First-principles data

ReH7C2O5 (P-1) / r2SCAN+rVV10 / mean Bader basin volume V_Bader of Re 9.5 Å3 / mean Bader basin volume V_Bader of H 5.1 Å3 / mean Bader basin volume V_Bader of C 8.9 Å3 / mean Bader basin volume V_Bader of O 14.0 Å3
(NH4)4P2O7 (C2/c) / r2SCAN+rVV10 / mean Bader basin volume V_Bader of N 17.4 Å3 / mean Bader basin volume V_Bader of H 2.5 Å3 / mean Bader basin volume V_Bader of P 3.0 Å3 / mean Bader basin volume V_Bader of O 17.8 Å3
La4RhSn (C2/c) / DFT (r2SCAN) / mean Bader basin volume V_Bader of La 28.3 Å3 / mean Bader basin volume V_Bader of Rh 34.7 Å3 / mean Bader basin volume V_Bader of Sn 43.0 Å3
Os3Th7 (P6_3mc) / DFT (r2SCAN) / mean Bader basin volume V_Bader of Th 27.3 Å3 / mean Bader basin volume V_Bader of Os 28.2 Å3
Ni6Sn2Si (P-62m) / DFT (r2SCAN) / mean Bader basin volume V_Bader of Ni 12.4 Å3 / mean Bader basin volume V_Bader of Sn 17.3 Å3 / mean Bader basin volume V_Bader of Si 9.6 Å3
Al2BaPd2 (I4/mmm) / DFT (r2SCAN) / mean Bader basin volume V_Bader of Ba 26.2 Å3 / mean Bader basin volume V_Bader of Pd 31.9 Å3 / mean Bader basin volume V_Bader of Al 9.8 Å3
Ga4Pd3PtY2 (P-4m2) / DFT (r2SCAN) / mean Bader basin volume V_Bader of Y 15.9 Å3 / mean Bader basin volume V_Bader of Pd 21.7 Å3 / mean Bader basin volume V_Bader of Pt 23.3 Å3 / mean Bader basin volume V_Bader of Ga 15.5 Å3
AgPSr (I4_1md) / DFT (r2SCAN) / mean Bader basin volume V_Bader of Sr 19.2 Å3 / mean Bader basin volume V_Bader of Ag 23.7 Å3 / mean Bader basin volume V_Bader of P 28.1 Å3
CsH7P4 (P1) / DFT (r2SCAN) / mean Bader basin volume V_Bader of Cs 38.6 Å3 / mean Bader basin volume V_Bader of P 24.4 Å3 / mean Bader basin volume V_Bader of H 10.6 Å3
AuCu3Pd2 (P4/mmm) / DFT (r2SCAN) / mean Bader basin volume V_Bader of Pd 15.7 Å3 / mean Bader basin volume V_Bader of Cu 10.8 Å3 / mean Bader basin volume V_Bader of Au 17.8 Å3
TiP2S8 (P-4n2) / r2SCAN+rVV10 / mean Bader basin volume V_Bader of Ti 8.9 Å3 / mean Bader basin volume V_Bader of P 9.8 Å3 / mean Bader basin volume V_Bader of S 29.1 Å3
Ag4CuLa5 (P4/mmm) / DFT (r2SCAN) / mean Bader basin volume V_Bader of La 24.8 Å3 / mean Bader basin volume V_Bader of Cu 25.5 Å3 / mean Bader basin volume V_Bader of Ag 30.3 Å3
MnO6Pt3 (Cmmm) / r2SCAN+U / mean Bader basin volume V_Bader of Mn 10.1 Å3 / mean Bader basin volume V_Bader of Pt 14.4 Å3 / mean Bader basin volume V_Bader of O 10.2 Å3
RhV2Zr2 (I4/mmm) / DFT (r2SCAN) / mean Bader basin volume V_Bader of Zr 15.3 Å3 / mean Bader basin volume V_Bader of V 16.6 Å3 / mean Bader basin volume V_Bader of Rh 22.6 Å3
LiSr2YTe4 (P2/m) / r2SCAN+rVV10 / mean Bader basin volume V_Bader of Li 4.5 Å3 / mean Bader basin volume V_Bader of Sr 20.1 Å3 / mean Bader basin volume V_Bader of Y 16.7 Å3 / mean Bader basin volume V_Bader of Te 50.0 Å3
Ce(OH)2F (P21/m) / r2SCAN+U / mean Bader basin volume V_Bader of Ce 16.6 Å3 / mean Bader basin volume V_Bader of O 14.5 Å3 / mean Bader basin volume V_Bader of H 3.5 Å3 / mean Bader basin volume V_Bader of F 14.2 Å3